compound & space group & case & theory & remark & result \\
\hline
MnFe2 & Cmcm & +2.4% biaxial strain in the (100) plane & WC & - & density of states within about 0.2 eV of the Fermi level 1.260 states/eV per atom \\
Y2Pt2Ag & Immm & on the lattice of Y2Pt2Cu & HSE & doubtful: the average over energy may be far from the value at the Fermi level itself, and can even change the other way & density of states within about 0.2 eV of the Fermi level 0.423 states/eV per atom \\
Ca2ScC3 & Immm & on the lattice of Ca2ScO3 & GGA-PBEsol & - & density of states within about 0.2 eV of the Fermi level 1.064 states/eV per atom; Drude plasma energy (mean over directions) 4.949 eV; resistivity times mean free path, ρλ (mean over directions) 7.233 10⁻¹⁶ Ω m² \\
ordered ZrPtGa$_{0.5}$Al$_{0.5}$ & P$\bar{6}$m2, No. 187 & - & r²SCAN & - & density of states within about 0.2 eV of the Fermi level 0.567 states/eV per atom; Drude plasma energy (mean over directions) 5.489 eV; Drude plasma energy (in the basal plane) 3.664 eV; Drude plasma energy (along c) 7.971 eV; resistivity times mean free path, ρλ (mean over directions) 9.916 10⁻¹⁶ Ω m²; resistivity times mean free path, ρλ (in the basal plane) 22.16 10⁻¹⁶ Ω m² \\